First-principles data

Crystal	Space group	Case	Functional	Result
CaMgNi2In4	Amm2	Ba substituting for Ca, 1 in 4	r²SCAN	substitutional energy 0.69 eV
ZrCu2In	Fm-3m	(110) facet, film thickness 6.7 Å	r2SCAN+SOC	E_vac − EF 4.45 eV
Pt4NiPd5Cu2	I4/mmm	-	PBEsol	mass per unit volume 14.95 g/cm3; average nearest-neighbour interatomic distance 2.636 angstrom; lattice parameter along the a axis 3.862 angstrom; unit-cell parameter c 22.31 angstrom; average bond length from Pd to its 12 closest atoms 2.699 angstrom; average bond length from Ni to its 12 closest atoms 2.694 angstrom
InAl3AsP3	Pmm2	-	PET-OMat-S (machine-learned potential)	cell volume per atom 22.8 Å3/atom